DFT results

Compound & Symmetry & System & Functional & Tensile surface stress τ averaged over in-plane directions [N/m] \\
\hline
C11H10Cl2CuIN2S2 & P-1 & (010) surface, ending in HCl over H & r2SCAN+rVV10 & -0.1 \\
NiAsO₂ & P2/c, No. 13 & (100)-oriented surface, outermost layer half a layer of As, subsurface O & r2SCAN & 0.6 \\